Computed values

* ZnHgSTe (Pmm2), antimony substitutional on tellurium, 1/8 substitution: HSEsol (remark: doubtful: a missing or small moment may come from starting with too little spin, or none) total spin moment per cell 0.000 μ_B, largest atomic spin magnetic moment 0.000 μ_B
* Nb3N5 (Cmcm): PBE formation energy -0.9 eV/atom